Simulation summary

At the PBEsol level, tetragonal Ba3TaTi2O9 (P4/mmm) (+2% biaxial (001) strain at constant perpendicular cell length) shows a N(E) within ~0.4 eV of E_F of 0.194 states/eV per atom, an E(ε) − E(0) of 12.85 meV/atom and a mean in-plane stress σ_∥ (positive = tensile) of 7.923 GPa.

According to PBE, tetragonal Fe8Co7Ni (P4/mmm) (-3% biaxial (001) strain at constant perpendicular cell length) has a N(E) within ~0.4 eV of E_F of 0.849 states/eV per atom, a spin polarization ratio near the Fermi energy of -58.69 %, a maximum local spin moment of 2.729 Bohr magnetons and a mean in-plane stress σ_∥ (positive = tensile) of -14.02 GPa.

According to rSCAN, tetragonal WMoIrO9 (P4mm) (at 12 GPa) (remark: doubtful: the average over energy may be far from the value at the Fermi level itself, and can even change the other way) has a N(E) within ~0.4 eV of E_F of 0.227 states/eV per atom.

At the SCAN level, orthorhombic RuCo2NiSi8 (Pmmm) shows a N(E) within ~0.4 eV of E_F of 0.322 states/eV per atom.

At the LDA level, monoclinic Hf5ZrN6 (P2/m) ([010] axis strained uniaxially by -1%) shows a N(E) within ~0.4 eV of E_F of 0.285 states/eV per atom.

According to PBE, monoclinic Zr2TiTaSi8 (P2) (+3.38% shear deformation between [100] and [010]) has a N(E) within ~0.4 eV of E_F of 0.260 states/eV per atom.

At the r2SCAN level, In6O (R-3m) shows a N(E) within ~0.4 eV of E_F of 0.297 states/eV per atom.

According to PBE, tetragonal Ta2NbCo9 (P4/mmm) ([110] axis strained uniaxially by +0.75%) has a N(E) within ~0.4 eV of E_F of 1.083 states/eV per atom, an E(ε) − E(0) of 0.723 meV/atom and a uniaxial stress (tension positive) of 2.696 GPa.

According to SCAN, rhombohedral Ba3IrMn2O9 (R3m) (remark: doubtful) has a N(E) within ~0.4 eV of E_F of 0.278 states/eV per atom and a spin polarization ratio near the Fermi energy of -59.48 %.

At the PBEsol level, tetragonal MnFe2Ni9 (P4/mmm) (+1.6% biaxial (001) strain at constant perpendicular cell length) shows a N(E) within ~0.4 eV of E_F of 0.814 states/eV per atom, a spin polarization ratio near the Fermi energy of -38.52 %, a maximum local spin moment of 3.201 Bohr magnetons, an E(ε) − E(0) of 7.010 meV/atom and a mean in-plane stress σ_∥ (positive = tensile) of 7.007 GPa.

According to PBEsol, tetragonal LiVH4 (I41md) (remark: not the ground state) has a N(E) within ~0.4 eV of E_F of 0.357 states/eV per atom and a spin polarization ratio near the Fermi energy of 82.04 %.

According to r2SCAN, Mg3FeB8 (Cmmm) (+1% biaxial strain in the (001) plane) has a N(E) within ~0.4 eV of E_F of 0.269 states/eV per atom, a spin polarization ratio near the Fermi energy of -13.85 % and a maximum local spin moment of 2.999 Bohr magnetons.

According to r2SCAN+D3(BJ)+SOC, δ-MoN (P63mc) (+2.25% biaxial (0001) strain at constant perpendicular cell length) has a N(E) within ~0.4 eV of E_F of 0.366 states/eV per atom.

According to vdW-DF-C09, tetragonal Fe (I4/mmm) (+2% (001) biaxial strain) has a N(E) within ~0.4 eV of E_F of 1.435 states/eV per atom and a maximum local spin moment of 1.434 Bohr magnetons. In the lab, unstrained Fe (fcc, Fm-3m) shows an ordered moment of 0.7 μB (for Fe, metastable fcc phase).

According to vdW-DF-cx, tetragonal Fe9Ga2Si (I4/mmm) has a N(E) within ~0.4 eV of E_F of 0.934 states/eV per atom, a spin polarization ratio near the Fermi energy of -28.10 % and a maximum local spin moment of 2.466 Bohr magnetons.

At the PBE level, VW2CN2 (P3m1) (at 2 GPa) shows a N(E) within ~0.4 eV of E_F of 0.552 states/eV per atom.

At the AM05 level, Hf6C5 (C2/m) shows a N(E) within ~0.4 eV of E_F of 0.227 states/eV per atom.

According to PBE+D3(BJ), trigonal V2Pt3SSe9 (P3m1) has a N(E) within ~0.4 eV of E_F of 0.476 states/eV per atom, a spin polarization ratio near the Fermi energy of 63.75 % and a maximum local spin moment of 1.454 Bohr magnetons.

At the PBE+D4 level, hexagonal AlB5P6 (P-62m) (remark: doubtful) shows a N(E) within ~0.4 eV of E_F of 0.062 states/eV per atom.

According to rev-vdW-DF2, SnWO5 (Pmma) (-1.6% biaxial strain in the (001) plane) has a N(E) within ~0.4 eV of E_F of 0.146 states/eV per atom and a mean in-plane stress σ_∥ (positive = tensile) of -3.329 GPa.

According to LDA, hexagonal CdS (P-6m2) has a N(E) within ~0.4 eV of E_F of 0.232 states/eV per atom and a ΔE relative to the ZB phase of 293.0 meV/atom.

According to LDA+U, orthorhombic Fe4O5 (Cmcm) has a N(E) within ~0.4 eV of E_F of 0.239 states/eV per atom, a spin polarization ratio near the Fermi energy of -92.42 % and a maximum local spin moment of 3.805 Bohr magnetons.

According to rSCAN, NbAl5 (P6322) (remark: doubtful) has a N(E) within ~0.4 eV of E_F of 0.462 states/eV per atom.

At the LDA level, Hf3Ti2Se6Te4 (P3m1) shows a N(E) within ~0.4 eV of E_F of 0.307 states/eV per atom.

According to PBE, monoclinic Hf2TaNbC4 (P2/m) has a N(E) within ~0.4 eV of E_F of 0.287 states/eV per atom.

According to PBEsol, rhombohedral Li3Fe3TeO8 (R-3m) ([0001] axis strained uniaxially by -0.8%) (remark: doubtful) has a N(E) within ~0.4 eV of E_F of 0.399 states/eV per atom and a spin polarization ratio near the Fermi energy of -86.16 %.

At the PBEsol level, orthorhombic Sc2CoZn4Pb4 (Pmm2) shows a N(E) within ~0.4 eV of E_F of 0.520 states/eV per atom.

At the r2SCAN level, trigonal ZrTa2C3 (P-3m1) (+2.4% (0001) biaxial strain) shows a N(E) within ~0.4 eV of E_F of 0.266 states/eV per atom, an E(ε) − E(0) of 23.55 meV/atom and a mean in-plane stress σ_∥ (positive = tensile) of 13.28 GPa.

At the PBE level, cubic CoSe2 (Pa-3) (at the lattice parameters of CoTe2) shows a N(E) within ~0.4 eV of E_F of 0.806 states/eV per atom, a spin polarization ratio near the Fermi energy of -4.95 % and a maximum local spin moment of 1.140 Bohr magnetons.

At the r2SCAN+rVV10 level, SnMoS2Se2 (P3m1) shows a N(E) within ~0.4 eV of E_F of 0.168 states/eV per atom.

At the PBE level, tetragonal Nb3MoCo12 (P4/mmm) (-1% (001) biaxial strain) shows a N(E) within ~0.4 eV of E_F of 1.006 states/eV per atom, an E(ε) − E(0) of 3.264 meV/atom and a mean in-plane stress σ_∥ (positive = tensile) of -4.151 GPa.

According to PBEsol, trigonal AgPd6AuSn4 (P-3m1) (remark: doubtful) has a N(E) within ~0.4 eV of E_F of 0.379 states/eV per atom.